Crystal  Space group  Case  Theory  Remark  Result
InAl5N3As3  Cm  neutral As vacancy (site 1 of 3), 36-atom cell, from the pure elements  vdW-DF3-opt1  doubtful: it includes the strain energy of another functional's geometry  formation energy 1.46 eV
orthorhombic La3PAs2  #71  -  r2SCAN  -  lattice constant a 4.349 Å; lattice constant b 6.155 Å; lattice constant c 13.05 Å; density 5.678 g/cm³; mean distance to the nearest neighbour 3.062 Å; shortest distance between two atoms 3.045 Å
monoclinic Ti5SeS3  #8  -  PBEsol  -  computed band gap 0.00 eV
monoclinic Ti3GaAl2  #12  (1 0 0) face, 8.4 Å film  r2SCAN  -  surface energy 2.27 J/m²